Q: What does DFT-r2SCAN give for CeNiC<sub>2</sub> (Amm2, #38)?
A: The ΔH<sub>f</sub> is -0.34 eV/atom.